DFT results

| compound | symmetry | theory | remark | result |
|---|---|---|---|---|
| Ni2CoV2O8 | Cmce | r²SCAN+U | - | energy above the hull (EAH) 0.0 meV/atom; crystallographic density Dx 4.80 g/cm3 |
| ordered VOI₀.₅Br₀.₅ | Pmm2 | r²SCAN+U+rVV10 | - | V 3d electron count per atom (filled states) 3.2; centroid of the occupied V 3d PDOS (E_VBM = 0) -2.78 eV; O 2p electron count per atom (filled states) 5.0; centroid of the occupied O 2p PDOS (E_VBM = 0) -5.08 eV; I 5p electron count per atom (filled states) 5.3; centroid of the occupied I 5p PDOS (E_VBM = 0) -2.69 eV |
| Y₂AgIn₃ | P3m1 | DFT (r2SCAN) | - | zz component of the Ag electric-field-gradient tensor in its principal axis system 4.00 ×10²¹ V/m²; Ag-site field-gradient asymmetry parameter 0.00 |
| Sr₂NiPt | Amm2 | DFT (r2SCAN) | - | optical absorption per unit volume of a small spherical particle in water between 400 and 700 nm 19 μm²/μm³; optical absorption per unit volume of a small spherical particle in water between 700 and 1350 nm 8.4 μm²/μm³ |
| Ba2Zn2In | C2/m | DFT (r2SCAN) | - | nearest-neighbour spacing d(Zn–Zn) 2.46 angstrom; NN Zn–In separation 2.81 angstrom; NN Ba–Zn separation 3.39 angstrom |
| WFe₂Ir | P4/mmm | DFT (r2SCAN) | - | L* value 84; CIELAB a* -1; CIELAB b* 4; chroma in the CIE L*a*b* colour space 4 |
| RhSi₃P₂ | P1 | DFT (r2SCAN) | - | energy separation between the two highest valence bands 0.59 eV |
| V₂Al₃ | P4/m | DFT (r2SCAN) | - | DOS(EF) 0.65 per eV per atom |
| LiSr₂La₂RuO₈ | Imm2 | DFT (r2SCAN) | - | formation energy -2.79 eV per atom |
| CdAl₂Br₈ | C2/m | r²SCAN+rVV10 | - | energy separation between the two highest valence bands 0.07 eV |
| Bi10Te3 | R-3m | r²SCAN+rVV10 | metallic, and in good metals electrons carry most of the heat | B/G 1.81; speed of sound (longitudinal) 2.56 km s⁻¹; transverse sound velocity 1.44 km s⁻¹; average acoustic velocity 1.61 km s⁻¹; TD 146 K; glass limit of κ_lat 0.28 W/(m·K) |
| Sr₂Au₆Si₃ | P-62m | DFT (r2SCAN) | - | shear modulus G 26.8 GPa; E-modulus 72.6 GPa; Poisson coefficient 0.35; crystallographic density Dx 10.5 g/cm3; bulk modulus (K) 82.4 GPa; universal elastic anisotropy (AU) 0.90 |